DFT results

GaCu₂Sr₂ (space group No. 15) | r2SCAN | Sr 4d projected DOS at the Fermi level (states/eV per Sr atom) 0.57 | Cu 3d projected DOS at the Fermi level (states/eV per Cu atom) 0.12 | Ga 4s projected DOS at the Fermi level (states/eV per Ga atom) 0.024 | Ga 4p projected DOS at the Fermi level (states/eV per Ga atom) 0.94
CdAgPu (space group No. 187) | r2SCAN | λ_dip (reflectance) 520 nm | reflectance at the dip 54 %